First-principles data

When Pd3(AsO4)2 (P-1, triclinic) is calculated with DFT (r2SCAN), the elastic constant C11 is 107 GPa, the elastic constant C12 is 45.6 GPa, the elastic constant C13 is 60.1 GPa, the elastic constant C22 is 107 GPa, the elastic constant C23 is 30.8 GPa and the elastic constant C33 is 122 GPa.
We ran DFT (r2SCAN) on AgPoF6 (Fm-3m) and found that its wavelength of the dip in R(λ) is 460 nm and its reflectivity at the dip is 0.0 %.
We ran r2SCAN+U on Mn4O7F (Cc, monoclinic) and found that its opposite-spin valence band edge below the VBM is 0.74 eV and its conduction band edge splitting ΔE_c between spin channels is 0.42 eV.
We ran DFT (r2SCAN) on K2NpIr3O12 (R-3m, rhombohedral) and found that its ΔH_f is -1.5 eV atom⁻¹.